DFT results

We ran HSE06 on orthorhombic Y2ScNiCu2Al3 (space group Amm2) and found that its density of states within about 0.4 eV of the Fermi level is 0.555 states/eV per atom.

We ran PBEsol on an arsenic-on-germanium substitution in tetragonal BaMgAgGe2 (space group I-4m2) (1-in-10 replacement) and found that its density of states within about 0.4 eV of the Fermi level is 0.265 states/eV per atom.

We ran HISS on the (001) facet of cubic CoAsTe (space group P213) (thickness t = 14.8 Å) and found that its calculated band gap is 1.32 eV.

When a rhodium-on-calcium substitution in orthorhombic calcium difluoride (space group Pnma) (1-in-8 replacement) is calculated with GW (G0W0 from r2SCAN), the calculated widest gap near the Fermi level is 5.109 eV and the calculated gap between filled and empty levels is 5.109 eV. As measured, undoped CaF2 (Fm-3m) has a band gap of 12.0 eV (approximate value).